Simulation summary

| compound | symmetry | system | method | result |
|---|---|---|---|---|
| zircon-type YAsO4 | I41/amd | +1.6% uniaxial strain along [100], other dimensions held | PBE0@PBE | calculated direct gap E_g,dir 6.333 eV |
| orthorhombic BaHf2O6Pb | Amm2 | - | HSE06 hybrid DFT | calculated band gap E_g 5.08 eV |
| orthorhombic GeNiSnTi5 | Amm2 | - | GGA-PBE | E_form -0.32 eV atom⁻¹ |
| WMoN2 | P-6m2 | - | r2SCAN meta-GGA | near-Fermi-level density of states (DOS, window half-width ≈ 0.2 eV) 0.427 states/eV per atom |